Calculations on Cu₂TiO₆Se in Pbcm with r2SCAN+rVV10 yield a magnetization M of 0.00 μB per atom.

With r2SCAN+rVV10, we obtain for Bi₆Sr₄O₁₉ in I23 a magnetization M of 0.00 μB per atom.

With r2SCAN+rVV10, we obtain for WTiS₄ in P6₃/mmc a magnetization M of 0.00 μB per atom.

Calculations on Ba₂K₂OTe₂ in I4/mmm with a fit to the RPA's screening (on r2SCAN's bands) yield a range-separation parameter μ of 1.13 Å⁻¹.

With r2SCAN+rVV10, we obtain for Mo2Te3Se in P3m1 a compression modulus of 42 GPa.

Calculations on BiMgSrNaSe in P4/nmm with vdW-DF3-opt2 yield a magnetization M of 0.00 μB per atom.

Calculations on MnFe2Zn in P4/mmm with r²SCAN yield a computed bandgap energy of 0.00 eV.

Calculations on YNiSi in P-6m2 with the RPA on formation and cohesion (on r2SCAN's orbitals) yield an ACFDT-RPA formation energy of -0.78 eV per atom and an atomisation energy per atom within the random phase approximation (RPA) of 5.11 eV per atom.

Calculations on CdNaAs in Pnma with r2SCAN+rVV10 yield a shear modulus of 24 GPa and a tensile modulus of 61 GPa.

Calculations on HfFe4Si2 in Pnnm (double counting: fixed, bands: r2scan, kelvin: 600) with r2SCAN+DMFT at 600 K with a fixed double counting, paramagnetic yield a paramagnetic DMFT band gap of 0.0 eV, a largest dynamically screened local magnetic moment along a single axis in the paramagnetic phase (DMFT) of 0.82 Bohr magnetons and a largest instantaneous local magnetic moment along one axis from DMFT of 1.91 Bohr magnetons.

With r²SCAN, we obtain for Ru₈MnTi₃Zr₁₂O₄ in R-3m a volume of 15.9 Å³/atom.

Calculations on GdBaO in I4/mmm with r²SCAN yield a volume of 35.8 Å³/atom.

In the lab, Bi2O3 (P21/c) shows a band gap of 2.8 eV (approximate). Calculations on Bi₂O₃ (bismuth trioxide) in C2/c with r²SCAN yield a computed bandgap energy of 1.86 eV.

With r²SCAN, we obtain for CaB₂O₄ (calcium metaborate) in P2₁/c a compression modulus of 169 GPa.

With HSE, we obtain for FeCsO₂ in P2₁2₁2₁ a magnetization M of 0.00 μB per atom.

With r²SCAN, we obtain for ScPdZnF₇ in C222₁ a formation enthalpy of -2.87 eV per atom.

Calculations on Rb₃SeS₂ in P321 with r2SCAN+rVV10 yield a volume of 35.3 Å³/atom.

Calculations on Ti2WO7 in P21 with r2SCAN+rVV10 yield a volume of 10.8 Å³/atom.

With r²SCAN, we obtain for SnNa in R-3m a compression modulus of 25 GPa.

With r²SCAN, we obtain for Ir₄B in P2₁/m a volume of 13.1 Å³/atom.

Calculations on Gd₄O₅ in I4cm with r2SCAN+rVV10 yield a maximum magnetic moment on an individual atom of 6.97 Bohr magnetons, a saturation magnetization of 0.00 T and a magnetic energy difference ΔE = E_other − EFM (lowest-energy other order) of -8 meV per magnetic atom.

Calculations on Ni₂Mn₂SiAs in R3m with r²SCAN yield a volume of 14.1 Å³/atom.

With r²SCAN, we obtain for ZnBeP₂ in Cmcm a formation enthalpy of -0.27 eV per atom.

Calculations on the (01-15) face of AlFeLiH₆ in R3 (spin-restricted) with r²SCAN yield a surface formation energy of 0.63 J/m².

Calculations on Al₄Be₁₅O₂₁ in Cm (gap: HSE06, wavelength: 150, thickness: 500) with r2SCAN with independent particles and HSE06's gap, where absorption reaches 1 per μm yield a photon energy at α = 1 × 10⁴ cm⁻¹ of 8.90 eV.

Calculations on BeMgTe₂ in I-42d with AFQMC on cohesion (against r2SCAN+rVV10) yield a ΔE_coh (AFQMC − DFT) of -0.15 eV per atom.

With r²SCAN, we obtain for GaCo₂B in Pmm2 a magnetization M of 0.03 μB per atom.

With r²SCAN, we obtain for K2NbAs2 in Ibam a volume of 32.1 Å³/atom.

With r²SCAN, we obtain for PtSi₂O₆ in P4₂/mnm a ρ of 7.29 g/cm^3, an energy relative to competing phases of 144 meV per atom and an atomization energy per atom of 5.64 eV per atom.

Calculations on Pd₂NiO₃ in P4₂/mmc with r2SCAN+U yield a volume of 12.0 Å³/atom.

Calculations on the (0001) face of Fe₈Nb₃Zr in P3m1 with GGA-PBEsol yield a surface formation energy of 2.95 J/m².

Calculations on the (10-10) face of Rh₂GaFe₃O₉ in P6₃/mcm with r2SCAN+U yield a surface formation energy of 1.47 J/m².